DFT results

* InRhLa$_{4}$ (C2/c), substitutional Hg on the In site, on 1 of 4 sublattice sites: r2SCAN+SOC mean density of states in a window of roughly ±0.4 eV centred on E$_{F}$ 0.960 states/eV per atom
* Fe3Co4 (R-3m), Cu substituting for Co (site 2 of 2), 1 in 16: SOGGA mean density of states in a window of roughly ±0.4 eV centred on E$_{F}$ 0.875 states/eV per atom, spin polarisation near the Fermi level -60.66 %, total spin moment per cell 58.64 μB, largest on-site spin moment 2.755 μB
* AgNCO (P2$_{1}$/m), substitutional As on the O site, on 1 of 8 sublattice sites: optB86b-vdW total spin moment per cell 0.933 μB, largest on-site spin moment 0.180 μB
* Zr3WN6 (Cmc21): r2SCAN-L calculated widest band gap in the vicinity of the Fermi level 1.729 eV, calculated HOMO-LUMO energy gap ΔE$_{HL}$ 1.729 eV
* Ag4Al5 (P-1), (100) surface, 8.1 Å film: r²SCAN average distance from each atom to its closest neighbor 2.690 Å, slab thickness d between the centres of the outermost atoms 7.115 Å, minimum nearest-neighbour distance 2.666 Å
* AlInCu$_{2}$Te$_{4}$(1 0 0) surface (I$\bar{4}$2m), 15.2 Å thick: r²SCAN E$_{vac}$ − E$_{CBM}$ 3.97 eV
* W$_{3}$NbSe$_{5}$Te$_{3}$ (P1), substitutional Cl on the Se site (site 5 of 5), on 1 of 10 sublattice sites: rMS-RPBEl mean density of states in a window of roughly ±0.4 eV centred on E$_{F}$ 0.363 states/eV per atom
* Zr$_{2}$MnIn$_{2}$S$_{6}$ (C2/m), neutral interstitial Cu, 33 atoms per supercell: HSEsol (remark: not the ground state) calculated widest band gap in the vicinity of the Fermi level 0.809 eV, calculated HOMO-LUMO energy gap ΔE$_{HL}$ 0.000 eV, total spin moment per cell 14 μB, largest on-site spin moment 4.500 μB